Calculated properties

Nb_{W} in orthorhombic ordered W₀.₅Mo₀.₅S₂ [Cmm2] was studied in r²SCAN+rVV10 with HSE06 band edges, where its acceptor level (1−/0) above Ev equals 0.10 eV and its acceptor level (1−/0) below Ec equals 1.43 eV.